Computed values

## C-doped Σ7 (0001) twist grain boundary of hcp Ru, 0.75 solutes per nm² of boundary
GGA-PBEsol results
remark: the same calculation in r2SCAN missed its lab check
most negative segregation energy among the sites, from the most stable site in bulk Ru (negative = attractive): -1.35 eV